First-principles data

According to r2SCAN, a threefold-coordinated Si atom with one dangling bond and three Si neighbours, near the interface between HfSiO₄ and Si(001) (0.6 Å into the Si from interface 1, the upper (001) face of Si against HfSiO4, total charge -1, reaction: Si-H + H in a bond of the channel → bare Si + H2) (remark: one path at one site in one model; the bonds that change differ from those named; the same calculation in HSE06 missed its lab check) has an energy of the initial state relative to the neutral dangling bond alone, H2 in the gas and an electron at the conduction edge of Si of 0.03 eV, an energy of the transition state relative to the neutral dangling bond alone, H2 in the gas and an electron at the conduction edge of Si of 0.86 eV and an energy of the final state relative to the neutral dangling bond alone, H2 in the gas and an electron at the conduction edge of Si of 0.01 eV.